At the r2SCAN+rVV10 level, PrTeCl(001) in P4/nmm, No. 129 (Te-terminated, with Pr beneath) (remark: 4f levels left out) shows a computed gap at face of 0.73 eV.
At the r2SCAN+rVV10 level, Y2SnTe4(100) in C2/m, No. 12 (terminated by half a plane of Sn, with Te beneath) shows a computed gap at face of 0.62 eV.